First-principles data

When Bi$_7$K$_3$Ni$_6$Sc$_6$Se$_3$SrY$_2$ (space group R3m, no. 160) is calculated with r2SCAN, the volume per atom is 27 Å³ per atom.
When Co$_8$FIO$_{31}$S$_7$ (space group Cm, no. 8) is calculated with r²SCAN+U, the highest magnetic moment on any atom is 2.62 Bohr magnetons, the net magnetization is 0.00 T and the ferromagnetic stabilization energy relative to the lowest competing magnetic order is -5.7 meV per magnetic atom.
We ran r2SCAN on CuN$_3$W$_2$ (space group P$\bar{6}$m2, no. 187) and found that its G is 112 GPa and its Young's modulus (Y) is 298 GPa.
When the Ce$_2$HfN$_3$ (10$\bar{1}$2) surface (space group P$\bar{3}$m1, no. 164) is calculated with r2SCAN (remark: on (10−12), with the saddle 0.18 eV below the gas), the energy barrier for dissociating gaseous NH$_3$ on the surface (r²SCAN) is 0.00 eV.
When Ga(NH3)(NH2)F2 (space group Pc) is calculated with r²SCAN+rVV10, the net spin moment is 0.0 μB per atom.
We ran r2SCAN on Ba$_8$F$_{23}$Li$_6$Mg$_2$N (space group I4/mmm, no. 139) and found that its net spin moment is 0.0 μB per atom.
We ran HSE06 on MgSnP2 (space group Pna21) and found that its E$_f$ is -0.4 eV per atom.
When GaAlF6 (space group Fm-3m) is calculated with HSE06, the calculated min. direct gap is 8.51 eV and the calculated band gap including spin-orbit coupling is 8.50 eV.
When the Ba$_3$Ca$_2$Mo$_2$O$_{12}$Sr (101) surface (space group P$\bar{4}$m2, no. 115) is calculated with r2SCAN (remark: perhaps lowered by a distortion), the E$_{surf}$ is 1.1 J/m^2.
When As$_2$CaO$_8$Th (space group I$\bar{4}$m2, no. 119) is calculated with r2SCAN, the volume per atom is 14 Å³ per atom.
When a neutral Te vacancy in CaLaAsTe (space group R3m) (Te-rich) is calculated with r²SCAN+rVV10, the ΔE$_f$ is 4.1 eV.
When Au$_3$Ir$_4$PtTi$_8$Zn$_2$ (space group Amm2, no. 38) is calculated with r2SCAN (remark: the magnetic order is undecided), the highest magnetic moment on any atom is 0.56 Bohr magnetons, the net magnetization is 0.00 T and the magnitude of the spin polarization at the Fermi level is 0.00 %.
When Bi$_2$CaN$_5$SrZr$_{10}$ (space group Cmcm, no. 63) is calculated with r2SCAN, the E$_f$ is -1.3 eV per atom.
When the MnO$_4$Ti$_2$ spinel (111) surface is calculated with r2SCAN, the work function is 3.6 eV.
We ran r2SCAN on the Os$_4$YZr (10$\bar{1}$0) surface (space group P6$_3$mc, no. 186) and found that its E$_{surf}$ is 2.5 J/m^2.
We ran r²SCAN+rVV10 on Al$_{12}$CoIr$_2$La$_{12}$Ni$_9$ (space group P31m, no. 157) (remark: the magnetic order is undecided) and found that its net spin moment is 0.0 μB per atom.